Simulation summary

Q: What does r2SCAN-D4//ωB97X-D3(BJ) give for the gas-phase dissociative ionization e⁻ + InCl2(OEt) → InCl(OEt) + Cl⁺ + 2 e⁻ (remark: not checked against measurements)?
A: The reaction threshold energy from thermochemistry at 0 K is 16.64 eV.

Q: What does B2GP-PLYP-D3(BJ)//ωB97X-D3(BJ) give for the gas-phase dissociative electron attachment e⁻ + In(CH2Ph)Cl2 → In(CH2Ph)Cl + Cl⁻ (remark: not checked against measurements)?
A: The reaction threshold energy from thermochemistry at 0 K is 0.22 eV.

Task: estimate the B2GP-PLYP-D3(BJ)//ωB97X-D3(BJ) result for the gas-phase dissociative ionization e⁻ + TiMeCl3 → TiCl3 + CH3⁺ + 2 e⁻ (remark: not checked against measurements).
Answer: reaction threshold energy from thermochemistry at 0 K 12.09 eV

Q: What does B2GP-PLYP-D3(BJ)//ωB97X-D3(BJ) give for the gas-phase dissociative ionization e⁻ + Si(allyl)Me3 → SiMe3 + allyl⁺ + 2 e⁻ (remark: not checked against measurements)?
A: The reaction threshold energy from thermochemistry at 0 K is 11.21 eV.

Q: What does PBE0-D3(BJ)//ωB97X-D3(BJ) give for gas-phase negative ion formation via e⁻ + NbO2Cl → NbOCl⁻ + O (remark: not checked against measurements)?
A: The reaction threshold energy from thermochemistry at 0 K is 4.84 eV.

Q: What does B2GP-PLYP-D3(BJ)//ωB97X-D3(BJ) give for the gas-phase dissociative ionization e⁻ + Ga(CH2SiMe3)Cl2 → GaCl2 + CH2SiMe3⁺ (rearranged) + 2 e⁻ (remark: not checked against measurements)?
A: The reaction threshold energy from thermochemistry at 0 K is 9.78 eV.

Q: What does CCSD(T)//ωB97X-D3(BJ) give for the gas-phase ion-pair dissociation e⁻ + CF3OCF=CF2 → CF3OCCF2⁺ + F⁻ + e⁻ (parent molecule: perfluoro(methyl vinyl ether)) (remark: not checked against measurements)?
A: The reaction threshold energy from thermochemistry at 0 K is 10.86 eV.

Task: estimate the r2SCAN-D4//ωB97X-D3(BJ) result for the gas-phase ion-pair formation e⁻ + ZnMeEt → ZnMe⁻ + C2H5⁺ + e⁻ (remark: not checked against measurements).
Answer: reaction threshold energy from thermochemistry at 0 K 10.20 eV

Task: estimate the r2SCAN-D4//ωB97X-D3(BJ) result for the gas-phase dissociative ionization e⁻ + TaF5(NMe3) → TaF4(NMe3)⁺ + F + 2 e⁻ (remark: not checked against measurements).
Answer: reaction threshold energy from thermochemistry at 0 K 12.35 eV

Q: What does ωB97M-V//ωB97X-D3(BJ) give for the gas-phase dissociative electron attachment e⁻ + PGMEA → CH3CHOC(O)CH3⁻ + CH2OMe (parent molecule: 1-methoxy-2-propyl acetate) (remark: not checked against measurements)?
A: The reaction threshold energy from thermochemistry at 0 K is 3.15 eV.

Q: What does r2SCAN-D4//ωB97X-D3(BJ) give for the gas-phase DI channel e⁻ + CoS2 → 2e⁻ + CoS⁺ + S (remark: not checked against measurements; a ground state's spin is unsure)?
A: The reaction threshold energy from thermochemistry at 0 K is 11.21 eV.

Task: estimate the B2GP-PLYP-D3(BJ)//ωB97X-D3(BJ) result for dissociative electron ionisation of an isolated RuHF2 molecule giving neutral RuF2, H⁺ and 2 outgoing electrons (remark: not checked against measurements).
Answer: reaction threshold energy from thermochemistry at 0 K 15.80 eV

Task: estimate the ωB97M-V//ωB97X-D3(BJ) result for the gas-phase dissociative ionization e⁻ + Pt(CO)2(OH2) → Pt(CO)2 + H2O⁺ + 2 e⁻ (remark: not checked against measurements).
Answer: reaction threshold energy from thermochemistry at 0 K 12.57 eV

Q: What does PBE0-D3(BJ)//ωB97X-D3(BJ) give for the gas-phase dissociative ionization e⁻ + Cu(acac)(OH2) → Cu(acac) + H2O⁺ + 2 e⁻ (acac: acetylacetonato) (remark: not checked against measurements)?
A: The reaction threshold energy from thermochemistry at 0 K is 13.07 eV.

Q: What does ωB97M-V//ωB97X-D3(BJ) give for the gas-phase dissociative electron attachment e⁻ + GaH2(OiPr) → GaH(OiPr)⁻ + H (remark: not checked against measurements)?
A: The reaction threshold energy from thermochemistry at 0 K is 1.76 eV.

Q: What does ωB97M-V//ωB97X-D3(BJ) give for the gas-phase dissociative electron attachment e⁻ + GeMe(NH2) → Ge(NH2)⁻ + CH3 (remark: not checked against measurements)?
A: The reaction threshold energy from thermochemistry at 0 K is 2.59 eV.

Q: What does B2GP-PLYP-D3(BJ)//ωB97X-D3(BJ) give for the gas-phase DEA channel GaF3(thf) + e⁻ → GaF2(thf)⁻ (weakly bound fragment complex) + F (thf: tetrahydrofuran) (remark: not checked against measurements)?
A: The reaction threshold energy from thermochemistry at 0 K is 3.39 eV.

Q: What does r2SCAN-D4//ωB97X-D3(BJ) give for the gas-phase dissociative ionization e⁻ + W(CO)4(PF3) → W(CO)3(PF3) + CO⁺ + 2 e⁻ (remark: not checked against measurements)?
A: The reaction threshold energy from thermochemistry at 0 K is 15.98 eV.

Q: What does PBE0-D3(BJ)//ωB97X-D3(BJ) give for the gas-phase ion-pair formation e⁻ + SnMe(NH2)3 → SnMe(NH2)2⁺ + NH2⁻ + e⁻ (remark: not checked against measurements)?
A: The reaction threshold energy from thermochemistry at 0 K is 8.79 eV.

Task: estimate the PBE0-D3(BJ)//ωB97X-D3(BJ) result for dissociative electron ionisation of an isolated ScBr3 molecule giving neutral ScBr2, Br⁺ and 2 outgoing electrons (remark: not checked against measurements).
Answer: reaction threshold energy from thermochemistry at 0 K 16.22 eV

Task: estimate the ωB97M-V//ωB97X-D3(BJ) result for the reaction SnH2(OH)(g) + e⁻ → SnH2(g) + OH⁻(g) (remark: not checked against measurements).
Answer: reaction threshold energy from thermochemistry at 0 K 1.02 eV

Task: estimate the ωB97M-V//ωB97X-D3(BJ) result for gas-phase negative ion formation via e⁻ + SnFI → SnF⁻ + I (remark: not checked against measurements).
Answer: reaction threshold energy from thermochemistry at 0 K 1.63 eV

Task: estimate the B2GP-PLYP-D3(BJ)//ωB97X-D3(BJ) result for the gas-phase dissociative electron attachment e⁻ + MoH(CO)3 → MoH(CO)2⁻ + CO (remark: not checked against measurements; a ground state's spin is unsure).
Answer: reaction threshold energy from thermochemistry at 0 K -0.11 eV

Q: What does B2GP-PLYP-D3(BJ)//ωB97X-D3(BJ) give for the gas-phase dissociative ionization e⁻ + SnCl2(OEt) → SnCl2⁺ + OEt + 2 e⁻ (remark: not checked against measurements; a structure keeps a stray imaginary mode)?
A: The reaction threshold energy from thermochemistry at 0 K is 11.28 eV.

Task: estimate the B2GP-PLYP-D3(BJ)//ωB97X-D3(BJ) result for the gas-phase ion-pair formation e⁻ + MeSO3H → CH3SO2⁺ + OH⁻ + e⁻ (parent molecule: methanesulfonic acid) (remark: not checked against measurements).
Answer: reaction threshold energy from thermochemistry at 0 K 10.65 eV

Q: What does ωB97M-V//ωB97X-D3(BJ) give for the gas-phase dissociative electron attachment e⁻ + Y(MeCp) → Y + MeCp⁻ (remark: not checked against measurements; a ground state's spin is unsure; an atom's spin-orbit lowering may be too small)?
A: The reaction threshold energy from thermochemistry at 0 K is 2.37 eV.

Q: What does r2SCAN-D4//ωB97X-D3(BJ) give for the gas-phase DI channel e⁻ + MoO2(OH)2 → 2e⁻ + MoO(OH)2⁺ + O (remark: not checked against measurements)?
A: The reaction threshold energy from thermochemistry at 0 K is 14.62 eV.

Q: What does B2GP-PLYP-D3(BJ)//ωB97X-D3(BJ) give for the electron-induced dipolar dissociation of gaseous SiOF into F⁻ and SiO⁺ (remark: not checked against measurements)?
A: The reaction threshold energy from thermochemistry at 0 K is 11.84 eV.

Task: estimate the B2GP-PLYP-D3(BJ)//ωB97X-D3(BJ) result for the gas-phase dissociative electron attachment e⁻ + SnCl2(NCMe) → SnCl2⁻ + MeCN (NCMe: acetonitrile) (remark: not checked against measurements).
Answer: reaction threshold energy from thermochemistry at 0 K -0.94 eV

Task: estimate the PBE0-D3(BJ)//ωB97X-D3(BJ) result for gas-phase negative ion formation via e⁻ + InH(NH3) → In(NH3) + H⁻ (remark: not checked against measurements).
Answer: reaction threshold energy from thermochemistry at 0 K 1.87 eV

Q: What does ωB97M-V//ωB97X-D3(BJ) give for the gas-phase ion-pair formation e⁻ + InMe(Me-amd) → InMe⁺ + Me-amd⁻ + e⁻ (Me-amd: N,N'-dimethylacetamidinato) (remark: not checked against measurements)?
A: The reaction threshold energy from thermochemistry at 0 K is 7.66 eV.

Q: What does r2SCAN-D4//ωB97X-D3(BJ) give for the gas-phase dissociative ionization e⁻ + ZnEt(iBu) → Zn(iBu)⁺ + C2H5 + 2 e⁻ (remark: not checked against measurements)?
A: The reaction threshold energy from thermochemistry at 0 K is 9.41 eV.